Computed values

LaCoSi3 (lanthanum cobalt silicide) in C2/m by r2SCAN meta-GGA => calculated Eg 0.00 eV
Ni2TaSi (nickel tantalum silicide) in P63/mmc, (10-12) slab, no spin by DFT (PBEsol) => γ_surf 2.80 J m-2
zinc silicate-III in Pnma by HSE06 with spin-orbit coupling where it matters, at 300 K => electron density-of-states effective mass (HSE06) 0.39 m₀
TiW2C2 in R-3m, (01-18) surface by r2SCAN meta-GGA => γ_surf 2.45 J m-2
Ni3MnO4 in Pm-3m by r2SCAN+U => atomic volume 9.6 A^3/atom
Hf7Pd35Te12 in C2/m by r2SCAN meta-GGA => total magnetic moment per atom 0.00 μB per atom
Mg3RhW4O16 (magnesium rhodium tungsten oxide) in P-1 by r2SCAN+U => total magnetic moment per atom 0.00 μB per atom
AgMgPS4 in Pna21 by r2SCAN meta-GGA => total magnetic moment per atom 0.00 μB per atom
Sn5O6 (tin oxide) in P21/c by a fit to the RPA's screening (on r2SCAN's bands) => screening parameter 1.25 Å⁻¹
Re3Co intermetallic in R-3m by r2SCAN meta-GGA => bulk modulus B0 351 GPa
RbCuHfS3 in Cmcm by an optimally tuned hybrid (PBE-based) => SR exact-exchange weight from optimal tuning 30.0 %, Wannier function spread (tuning orbital) 2.34 Å²
Ti4Hg2SiC2 in P63/mmc, (0001) surface by r2SCAN meta-GGA => γ_surf 0.94 J m-2
Cu15Cd8InSi8Te8S24(011) surface in P1 by r2SCAN meta-GGA => γ_surf 0.34 J m-2
normal spinel magnesium gallate(311) surface by r2SCAN meta-GGA (remark: may be polar) => γ_surf 1.66 J m-2
Zr25Te48 (zirconium telluride) in P3 by r2SCAN meta-GGA => density 5.99 g/cm³, decomposition energy (negative if stable) 26 meV/atom, atomization energy per atom 4.48 eV per atom, density of states at the Fermi level 0.25 per eV per atom
hafnium tetrafluoride(11-20) surface in R3m by r2SCAN+rVV10 => γ_surf 0.56 J m-2